DFT results

DFT-PBEsol run on TaNb5Ru6 [Immm], (001) surface, 12.6 Å film finished: γ_surf = 2.8 J/m²
DFT-HSE06 run on Y2Cr2C3 [No. 12], (010) surface plane, 6.7 Å slab (remark: doubtful: it includes the strain energy of another functional's geometry) finished: γ_surf = 2.0 J/m²